C24H24Cl2CuN8O10 in #2 was studied in r²SCAN+rVV10, where its total magnetic moment per atom equals 0.0 μB/atom.
CrF3·9H2O in #146 was studied in r²SCAN+U+rVV10, where its total magnetic moment per atom equals 0.1 μB/atom.
K2FeF5·H2O in #15 was studied in r²SCAN+U, where its total magnetic moment per atom equals 0.0 μB/atom.
Within r²SCAN+rVV10, Cu2Br3F in #12 is found to have a total magnetic moment per atom of 0.0 μB/atom.